First-principles data

[DFT (PBEsol)] InAlNSb (space group P3m1, #156): volume = 21 Å³/atom
[DFT (r2SCAN)] CdWF6 (space group R-3) (remark: doubtful): volume = 20 Å³/atom